Calculated properties

Calculations on the reaction Ru(tmm)(CO)3 → Ru(tmm)(CO)2* + CO (Ru(tmm)(CO)3 = tricarbonyl(trimethylenemethane)ruthenium) at a full inhibitor layer of pivalic acid (bound by tBuCOOH + OH* → C5H9O2* + H2O; 2.8 per nm²), less one molecule per cell, on non-crystalline SiO$_2$ with 4.1 surface OH groups per square nanometer (lateral cell area: 1.45 nm²) with optB88-vdW//r²SCAN+rVV10 (remark: not checked against measurements; one patch of a glass that a learned potential made; the slab has a lower form) yield a transition-state energy (relative to the separated reactants) of 0.91 eV, an activation barrier (from the adsorbed state) of 1.87 eV, a shift of the transition-state energy by the inhibitor (inhibited less uninhibited surface, each at its best site) of 0.20 eV, a reaction energy (from the separated reactants to the adsorbed products) of 0.50 eV and a reaction energy (from the separated reactants to the separated products) of 0.91 eV.
Calculations on InAs (F-43m) with C on 3.12% of the As sites (5.6×10²⁰ cm⁻³) (periodic array of neutral dopants, at the undoped r2SCAN+rVV10 lattice, no spin-orbit coupling) with HSE06 on r²SCAN geometries (remark: this method missed its lab check) yield a rise of the absorption edge of 0.277 eV, an optical effective mass of the holes of 0.460 m_e and a unscreened plasma energy of 1.29 eV.
With HSE06 on r²SCAN geometries, we obtain for interstitial H (charge 0; as H on metal; nearest metals Zn at 1.6 Å, Zn at 1.9 Å, In at 2.4 Å, Zn at 3.1 Å and Zn at 3.2 Å) in a-InZnO (In:Zn = 1:1) (remark: not checked against measurements; a learned potential made the glass; the structure isn't a minimum in HSE06; this form is never the stable one in HSE06) a standard deviation of the whole ESR pattern from In, Ga and H hyperfine splittings of 17.5 mT, a standard deviation of the whole ESR pattern from In, Ga and H hyperfine splittings (without the nucleus that adds most) of 13.7 mT and a participation ratio of the spin (as a share of a cell of about 160 atoms) of 0.056.
With HSE06 ΔSCF on r²SCAN+rVV10 geometries, we obtain for a Cl atom (bonded to Zr; one of 3 alike) of intact adsorbed ZrCl4 on amorphous Al$_2$O$_3$ with 7.2 F atoms/nm² (surface concentration Γ = 0.90 nm⁻²) (remark: its lab check passed, but had no case like this; one small patch, and a learned potential made the glass; the surface is metastable, as it has a lower form; a bond of the surface opens) a core-level Cl 2p3/2 binding energy (from the vacuum level of the adsorbate-free surface, calibrated to one measured line) of 204.89 eV.
Calculations on Ti3B4 [Immm] with TASK (remark: not checked against measurements) yield a ballistic conductance per area (across the (111) plane) of 0.609 ×10¹⁵ S/m² and a ballistic conductance per area (mean over all planes) of 0.535 ×10¹⁵ S/m².
With r²SCAN+rVV10, we obtain for the etch step *MoCl4 + *Cl → MoCl5(g) (the Mo is an adatom, and takes Cl from the terrace) on Mo(110) at a terrace loading of 0.9 Cl/nm² (lateral cell area of 1.12 nm²) (remark: not checked against measurements; the open-shell product is less sure) a reaction energy (to the separated products) of 8.25 eV.
Calculations on (Mg, Si)-codoped w-AlN with Mg on 16.7% and Si on 16.7% of cation sites (zero stress, single Al$_{32}$Mg$_8$Si$_8$N$_{48}$ SQS, homogeneous polarization switching via the nonpolar h-BN-like phase) with LDA (remark: not checked against measurements) yield a switching barrier of 203.5 meV per formula unit, an energy of the reversed state relative to the start, with the dopants left in place of 0.6 meV per formula unit and a spontaneous polarization (half the charge switched along c) of 135.6 μC/cm².
With r²SCAN, we obtain for a Zn atom (neighbours O at 2.04, 2.12, 2.24 and 2.25 Å; H at 1.64 Å; nearest metal Ga at 2.92 Å; 1.64 Å from the defect) at interstitial H (charge -1; as H on metal; nearest metals Zn at 1.6 Å, Ga at 2.0 Å, Zn at 3.0 Å, Zn at 3.1 Å and In at 3.2 Å) in underdense amorphous InGaZnO$_4$ of density 5.53 g/cm³ (remark: such values missed their lab check; a learned potential made the glass; usually not the lowest form at this charge) a quadrupole coupling C_Q of ⁶⁷Zn of -22.8 MHz and a field-gradient asymmetry η of 0.31.
Calculations on adsorbed cyclo-CCHCHCHCH on the (111) surface of rhodium with RPBE//rev-vdW-DF2 (remark: the same calculation in rev-vdW-DF2 missed its lab check) yield a formation energy (against CH4(g) and H2(g)) of 6.66 eV.
Calculations on the reaction Ru(Me-amd)(CO)* → Ru(CO)* + Me-amd* on Ru(0001) precovered with 9.8 O per nm² (1.02 nm² cell, Me-amd: N,N'-dimethylacetamidinate) with RPBE//rev-vdW-DF2 (remark: DFT didn't follow the whole path) yield an activation barrier from the adsorbed reactant of 2.15 eV and a reverse activation barrier from the separately adsorbed products of 1.36 eV.
With HSE06 ΔSCF on r²SCAN geometries, we obtain for an O atom (neighbours Zn at 1.92 Å (which has 4 O), Zn at 1.95 Å (4 O), In at 2.15 Å (6 O); 2.3 Å from the defect) at an O vacancy (charge +2; the missing O was bonded to 2 In, 1 Ga and 1 Zn; nearest metals In at 1.9 Å, Zn at 2.0 Å, Ga at 2.4 Å, In at 2.6 Å and Zn at 3.2 Å) in amorphous In-Ga-Zn oxide (In:Ga:Zn = 1:1:4) (remark: not checked against measurements; a learned potential made the glass; without the cell's charged background, about 0.2 eV higher per unit of positive charge) a core-level O 1s binding-energy shift (relative to its element's mean in the defect-free film) of -0.04 eV.
With transition-state theory on CCSD(T)//PBE0-D3(BJ), we obtain for the gas-phase reaction Ba(NEt2)2 → BaH(NEt2) + EtN=CHMe (remark: not checked against measurements; the saddle lies below the separated products) a log10 of the high-pressure rate constant in s⁻¹ (200 °C) of 2.6, a log10 of the high-pressure rate constant in s⁻¹ (300 °C) of 4.8 and a log10 of the high-pressure rate constant in s⁻¹ (400 °C) of 6.1.
With binary-encounter-Bethe (BEB) theory on Hartree-Fock orbitals with an ωB97M-V threshold, we obtain for gaseous Ru(CO)4(OH2) (name: aquatetracarbonylruthenium) (remark: not checked against measurements; Hartree-Fock's electronic state may differ from DFT's) an electron-impact ionization rate coefficient (Maxwellian electrons, kT = 2 eV) of 6.3e-16 m³/s, an electron-impact ionization rate coefficient (Maxwellian electrons, kT = 3 eV) of 3.8e-15 m³/s, an electron-impact ionization rate coefficient (Maxwellian electrons, kT = 5 eV) of 2.1e-14 m³/s and an electron-impact ionization rate coefficient (Maxwellian electrons, kT = 10 eV) of 1e-13 m³/s.
Calculations on Mg adatom on a free-standing h-BN monolayer with a 21.8° 5-7 grain boundary with N-N bonds with RPBE on r²SCAN+rVV10 geometries (remark: the same calculation in r2SCAN+rVV10 missed its lab check; the highest hop lies on one face, not in the crossing) yield an energy relative to the free atom (at the transition state for passing through) of 1.93 eV and an energy relative to an adatom on the pristine sheet (at the transition state for passing through) of 1.88 eV.
Calculations on SnO$_2$ (P42/mnm) heavily doped with Br to 1.7×10²¹ cm⁻³ (3.12% substitution of O) (periodic array of neutral dopants, at the undoped r2SCAN lattice, site symmetry m, no spin-orbit coupling) with TASK on r²SCAN geometries (remark: not checked against measurements; another form is close in energy, and other methods may prefer it) yield a shift of the valence band edge on doping (aligned at the host's cores) of -0.015 eV, a spectral weight kept by the valence band edge of 81 %, a share of the valence band edge on Br of 6.1 %, a shift of the conduction band edge on doping (aligned at the host's cores) of -0.077 eV, a spectral weight kept by the conduction band edge of 96 % and a share of the conduction band edge on Br of 1.9 %.
Calculations on H2S adsorbed on 4H-SiC(0001), with one OH on each top Si atom (coverage 1.02 per nm², intact) with RPA+rSE@PBEsol//r²SCAN+rVV10 (remark: not checked against measurements; an idealized termination) yield an adsorption energy (negative if bound) of -0.20 eV.